Calculated properties

HSE06+D3 gives a 2D sheet of AlGaSeS (P3̄m1, no. 164) (1 layer) (remark: doubtful) a conduction band minimum below the vacuum level of 3.32 eV.
r2SCAN+SOC gives Nb substituting for Ti in TiIrZn2 (F-43m) (1 in 8) a substitutional energy of 0.56 eV.
hybrid DFT (HSE06) predicts that the (001) surface of RhAsTe (P213) (15.4 Å film) has a calculated band gap of 0.61 eV.
TM predicts that the HgBaKSb (110) surface (F4̄3m, no. 216) (14.4 Å film) (remark: doubtful: it includes the strain energy of another functional's geometry) has a surface energy per unit area of 0.44 J m-2.
DFT (r2SCAN) gives the AuScBa (100) surface (P4/nmm, no. 129) (7.2 Å film) a mean nearest-neighbor separation of 2.906 Å, a film thickness t from the outermost nuclear positions of 5.596 Å and a shortest interatomic distance of 2.678 Å.
r2SCAN+SOC gives SrHN (I4mm, no. 107) an atomic volume of 14.3 Å³/atom.
HLE17 gives the Ga₂Ir₂ScMg (112̄0) surface (P3̄m1, no. 164) (8.7 Å film) a WF of 4.80 eV.
r2SCAN+rVV10 predicts that Ag substituting for Mn in MnNi3S4 (P-43m) (1 in 4) (remark: doubtful) has a substitutional energy of 4.04 eV.